Simulation summary

r²SCAN gives Fe3Cu [Cmmm] an average atomic basin volume of iron from Bader analysis of 11.6 Å³ and an average atomic basin volume of copper from Bader analysis of 12.1 Å³. r²SCAN gives CaMg3Zn8 [R3m] an average atomic basin volume of calcium from Bader analysis of 13.4 Å³, an average atomic basin volume of magnesium from Bader analysis of 7.1 Å³ and an average atomic basin volume of zinc from Bader analysis of 21.1 Å³. r²SCAN gives Sr2Ag3Al4Sn [P-4m2] an average atomic basin volume of strontium from Bader analysis of 19.7 Å³, an average atomic basin volume of silver from Bader analysis of 30.2 Å³, an average atomic basin volume of aluminum from Bader analysis of 16.0 Å³ and an average atomic basin volume of tin from Bader analysis of 32.4 Å³. r2SCAN+U gives LiFeSi2O6 [C2/c] an average atomic basin volume of lithium from Bader analysis of 3.5 Å³, an average atomic basin volume of iron from Bader analysis of 7.6 Å³, an average atomic basin volume of silicon from Bader analysis of 2.7 Å³ and an average atomic basin volume of oxygen from Bader analysis of 14.7 Å³. r²SCAN gives TaW [Cmme] an average atomic basin volume of tantalum from Bader analysis of 16.5 Å³ and an average atomic basin volume of tungsten from Bader analysis of 17.2 Å³. r2SCAN+rVV10 predicts that C5H5ClCuN2O3 [C2/c] has an average atomic basin volume of copper from Bader analysis of 11.2 Å³, an average atomic basin volume of carbon from Bader analysis of 8.0 Å³, an average atomic basin volume of oxygen from Bader analysis of 16.7 Å³, an average atomic basin volume of nitrogen from Bader analysis of 12.4 Å³, an average atomic basin volume of hydrogen from Bader analysis of 4.0 Å³ and an average atomic basin volume of chlorine from Bader analysis of 30.8 Å³. r²SCAN gives TiRhPtGa [I-4m2] an average atomic basin volume of titanium from Bader analysis of 9.1 Å³, an average atomic basin volume of rhodium from Bader analysis of 17.0 Å³, an average atomic basin volume of platinum from Bader analysis of 19.6 Å³ and an average atomic basin volume of gallium from Bader analysis of 12.1 Å³. r²SCAN predicts that Ca3Zn3Ga [C2/m] has an average atomic basin volume of calcium from Bader analysis of 16.1 Å³, an average atomic basin volume of zinc from Bader analysis of 30.7 Å³ and an average atomic basin volume of gallium from Bader analysis of 26.5 Å³. r2SCAN+rVV10 gives SrMgTe2 [Pnma] an average atomic basin volume of strontium from Bader analysis of 20.7 Å³, an average atomic basin volume of magnesium from Bader analysis of 7.8 Å³ and an average atomic basin volume of tellurium from Bader analysis of 56.7 Å³. r²SCAN gives SrPt3Ge [P4/nmm] an average atomic basin volume of strontium from Bader analysis of 16.7 Å³, an average atomic basin volume of platinum from Bader analysis of 21.8 Å³ and an average atomic basin volume of germanium from Bader analysis of 14.5 Å³. r²SCAN predicts that BiMgTaO5 [P2_1/c] has an average atomic basin volume of bismuth from Bader analysis of 20.8 Å³, an average atomic basin volume of magnesium from Bader analysis of 4.8 Å³, an average atomic basin volume of tantalum from Bader analysis of 11.9 Å³ and an average atomic basin volume of oxygen from Bader analysis of 16.6 Å³. r2SCAN+rVV10 predicts that Rb2Cd5As4 [Cmcm] has an average atomic basin volume of rubidium from Bader analysis of 28.2 Å³, an average atomic basin volume of cadmium from Bader analysis of 22.0 Å³ and an average atomic basin volume of arsenic from Bader analysis of 31.9 Å³. r²SCAN gives BaAgAl [P2_1/c] an average atomic basin volume of barium from Bader analysis of 30.1 Å³, an average atomic basin volume of silver from Bader analysis of 33.1 Å³ and an average atomic basin volume of aluminum from Bader analysis of 24.5 Å³. r2SCAN+rVV10 predicts that C24H22ClNO3 [P1] has an average atomic basin volume of carbon from Bader analysis of 9.7 Å³, an average atomic basin volume of hydrogen from Bader analysis of 6.4 Å³, an average atomic basin volume of oxygen from Bader analysis of 17.1 Å³, an average atomic basin volume of nitrogen from Bader analysis of 12.4 Å³ and an average atomic basin volume of chlorine from Bader analysis of 29.7 Å³. r2SCAN+rVV10 predicts that RbCuI2Cl6 [P-1] has an average atomic basin volume of rubidium from Bader analysis of 28.3 Å³, an average atomic basin volume of copper from Bader analysis of 10.9 Å³, an average atomic basin volume of iodine from Bader analysis of 39.6 Å³ and an average atomic basin volume of chlorine from Bader analysis of 30.8 Å³. r²SCAN predicts that La3IrO7 [Cmcm] has an average atomic basin volume of lanthanum from Bader analysis of 18.1 Å³, an average atomic basin volume of iridium from Bader analysis of 11.6 Å³ and an average atomic basin volume of oxygen from Bader analysis of 13.4 Å³. r²SCAN gives Mg3Pd2Zn4 [C2/m] an average atomic basin volume of magnesium from Bader analysis of 6.5 Å³, an average atomic basin volume of palladium from Bader analysis of 25.4 Å³ and an average atomic basin volume of zinc from Bader analysis of 18.8 Å³. r²SCAN predicts that LaGeBO5 [P3_1] has an average atomic basin volume of lanthanum from Bader analysis of 18.2 Å³, an average atomic basin volume of germanium from Bader analysis of 8.0 Å³, an average atomic basin volume of boron from Bader analysis of 1.2 Å³ and an average atomic basin volume of oxygen from Bader analysis of 14.0 Å³. r²SCAN predicts that Y2IrAuIn4 [Amm2] has an average atomic basin volume of yttrium from Bader analysis of 16.8 Å³, an average atomic basin volume of iridium from Bader analysis of 27.0 Å³, an average atomic basin volume of gold from Bader analysis of 26.8 Å³ and an average atomic basin volume of indium from Bader analysis of 22.7 Å³. r2SCAN+rVV10 predicts that Cs3As2S4 [C2/c] has an average atomic basin volume of cesium from Bader analysis of 38.0 Å³, an average atomic basin volume of arsenic from Bader analysis of 23.5 Å³ and an average atomic basin volume of sulfur from Bader analysis of 35.9 Å³. r2SCAN+U gives Ba2BiCu4O8 [Cmmm] an average atomic basin volume of barium from Bader analysis of 22.4 Å³, an average atomic basin volume of bismuth from Bader analysis of 16.3 Å³, an average atomic basin volume of copper from Bader analysis of 11.4 Å³ and an average atomic basin volume of oxygen from Bader analysis of 12.7 Å³. r²SCAN gives AlCrSe3 [Pnma] an average atomic basin volume of aluminum from Bader analysis of 6.2 Å³, an average atomic basin volume of chromium from Bader analysis of 10.9 Å³ and an average atomic basin volume of selenium from Bader analysis of 33.7 Å³. r2SCAN+rVV10 gives Cs2RbP2 [C2/c] an average atomic basin volume of cesium from Bader analysis of 39.4 Å³, an average atomic basin volume of rubidium from Bader analysis of 30.6 Å³ and an average atomic basin volume of phosphorus from Bader analysis of 37.9 Å³. r²SCAN gives Sr4PtO6 [R-3c] an average atomic basin volume of strontium from Bader analysis of 16.5 Å³, an average atomic basin volume of platinum from Bader analysis of 12.2 Å³ and an average atomic basin volume of oxygen from Bader analysis of 14.2 Å³. r²SCAN predicts that ScAl2Ge [P4/mmm] has an average atomic basin volume of scandium from Bader analysis of 11.3 Å³, an average atomic basin volume of aluminum from Bader analysis of 17.0 Å³ and an average atomic basin volume of germanium from Bader analysis of 23.7 Å³. r²SCAN gives YNi2Si [P6_3/mmc] an average atomic basin volume of yttrium from Bader analysis of 15.2 Å³, an average atomic basin volume of nickel from Bader analysis of 15.6 Å³ and an average atomic basin volume of silicon from Bader analysis of 16.6 Å³. r²SCAN predicts that Mg4PdBi [C2/c] has an average atomic basin volume of magnesium from Bader analysis of 9.6 Å³, an average atomic basin volume of palladium from Bader analysis of 42.0 Å³ and an average atomic basin volume of bismuth from Bader analysis of 57.3 Å³. r²SCAN gives MoMnCo6 [Pmm2] an average atomic basin volume of molybdenum from Bader analysis of 13.5 Å³, an average atomic basin volume of manganese from Bader analysis of 10.5 Å³ and an average atomic basin volume of cobalt from Bader analysis of 11.4 Å³. r²SCAN predicts that BaZn2O3 [Immm] has an average atomic basin volume of barium from Bader analysis of 21.7 Å³, an average atomic basin volume of zinc from Bader analysis of 9.6 Å³ and an average atomic basin volume of oxygen from Bader analysis of 12.9 Å³. r²SCAN predicts that Sc3Co7Zn2 [R-3m] has an average atomic basin volume of scandium from Bader analysis of 11.0 Å³, an average atomic basin volume of cobalt from Bader analysis of 15.0 Å³ and an average atomic basin volume of zinc from Bader analysis of 14.0 Å³. r²SCAN predicts that Ca2Au2Ga [Immm] has an average atomic basin volume of calcium from Bader analysis of 14.5 Å³, an average atomic basin volume of gold from Bader analysis of 30.9 Å³ and an average atomic basin volume of gallium from Bader analysis of 24.7 Å³. r2SCAN+rVV10 predicts that C13H8Br3NO [P-1] has an average atomic basin volume of carbon from Bader analysis of 9.8 Å³, an average atomic basin volume of hydrogen from Bader analysis of 5.9 Å³, an average atomic basin volume of oxygen from Bader analysis of 16.7 Å³, an average atomic basin volume of nitrogen from Bader analysis of 14.0 Å³ and an average atomic basin volume of bromine from Bader analysis of 36.4 Å³.